According to r2SCAN+rVV10, a cadmium substitutional on chromium in tetragonal Rb<sub>2</sub>CrH<sub>5</sub> in P4/mmm (site fraction 1/4) (remark: not the ground state) has a substitution energy of 1.83 eV.

At the optB88-vdW level, Mg substituting for Ca in CaRhGe3 in I4mm (1 in 5) (remark: doubtful: it includes the strain energy of another functional's geometry) shows a substitution energy of 2.25 eV.

According to vdW-DF3-opt1, an arsenic substitutional on germanium (site 1 of 6) in monoclinic Ge<sub>11</sub>Si in C2 (site fraction 1/44) (remark: doubtful: it includes the strain energy of another functional's geometry) has a substitution energy of 0.22 eV.

According to GGA-PBEsol, a lithium substitutional on iron (site 1 of 3) in rhombohedral FeGa in R-3m (site fraction 1/13) has a substitution energy of 0.47 eV.

According to optPBE-vdW, an arsenic substitutional on nitrogen (4-fold site) in tetragonal Ta<sub>4</sub>N<sub>5</sub> in I4/m (site fraction 1/20) has a substitution energy of 4.82 eV.

According to BEEF-vdW, an iridium substitutional on rhodium in orthorhombic MgZrRh in Pnma (site fraction 1/8) (remark: doubtful: it includes the strain energy of another functional's geometry) has a substitution energy of -0.27 eV.

At the r²SCAN level, an antimony substitutional on tin (site 1 of 3) in monoclinic Sn<sub>3</sub>Ge<sub>6</sub>Si in Cm (site fraction 1/9) shows a substitution energy of 0.73 eV.

At the GGA-PBEsol level, a silver substitutional on iron in monoclinic FeCo<sub>8</sub>Ni in Pm (site fraction 1/4) shows a substitution energy of 1.34 eV.

At the HSE level, a gallium substitutional on germanium (6-fold site) in monoclinic CuMn<sub>2</sub>Ge<sub>2</sub> in P2/c (site fraction 1/12) (remark: doubtful: it includes the strain energy of another functional's geometry) shows a substitution energy of -0.08 eV.

According to r2SCAN+rVV10, a cadmium substitutional on mercury (2-fold site) in triclinic Hg<sub>2</sub>OCl in P-1 (site fraction 1/16) has a substitution energy of -1.12 eV.

At the PET-OMat-S (machine-learned potential) level, a lead substitutional on thallium in rhombohedral RbTlI<sub>2</sub> in R3m (site fraction 1/7) shows a substitution energy of 1.04 eV.

According to PET-OMat-S (machine-learned potential), a titanium substitutional on scandium in tetragonal SrScSb in P4/nmm (site fraction 1/8) has a substitution energy of 0.63 eV.

At the r²SCAN level, a niobium substitutional on lanthanum in orthorhombic La<sub>2</sub>Cu<sub>2</sub>O<sub>5</sub> in Pbam (site fraction 1/8) shows a substitution energy of 2.44 eV.

At the r²SCAN level, a lithium substitutional on cobalt in L21 MnCo<sub>2</sub>Ge (site fraction 1/16) shows a substitution energy of 0.71 eV.

At the r2SCAN+D3(BJ) level, Cl substituting for S (site 2 of 2) in Hf2TaS4Se2 in P-3m1 (1 in 16) shows a substitution energy of 0.11 eV.

According to GGA-PBEsol, a nickel substitutional on platinum in L12 MnPt<sub>3</sub> in Pm-3m (site fraction 1/24) has a substitution energy of 0.32 eV.